Task: estimate the r2SCAN+rVV10//rev-vdW-DF2 result for the reaction NbH(Cp)* → Nb(Cp)* + H* on Si-terminated NbSi2(10-12) (remark: the same calculation in rev-vdW-DF2 missed its lab check).
Answer: energy barrier for the surface reaction from the adsorbed initial state 0.59 eV